Calculated properties

According to r2SCAN+rVV10, the ligand transfer O* + MoF6 → O-MoF5* + F*, which hands F to a top Sn atom (originally bonded to 5 O) on uncovered (110) surface of SnO$_{2}$ in the rutile structure (A = 1.29 nm² per surface cell) (remark: sensitive to the slab's thickness) has a length of the newly formed F-Sn bond in the product of 1.92 Å and a length of the newly formed Mo-O bond in the product of 1.88 Å.